Calculated properties

CCSD(T)//ωB97X-D3(BJ) run on PCl2⁻ + SH channel of dissociative attachment to PCl2(SH) in the gas phase (remark: not checked against measurements) finished: thermodynamic threshold energy at 0 K = 0.97 eV
r2SCAN-D4//ωB97X-D3(BJ) run on the gas-phase dissociative ionization e⁻ + AuCl(CNMe) → AuCl⁺ + CNMe + 2 e⁻, CNMe: methyl isocyanide (remark: not checked against measurements) finished: thermodynamic threshold energy at 0 K = 13.42 eV